We ran DFT-PBEsol on a Pb_{Al} center (site 3 of 4) in Al₈Hf₃Sc (P3m1) (substituted fraction x = 1/24) and found that its ΔE_sub is 1.80 eV.